DFT results

We ran SOGGA11 on Ti₄Cu₂Al₃Pt in #38 (remark: doubtful: it includes the strain energy of another functional's geometry) and found that its enthalpy of mixing ΔH_mix from the I4mm end members Ti₂CuAl₂ and Ti₂CuPt₂ is -30.23 meV/atom.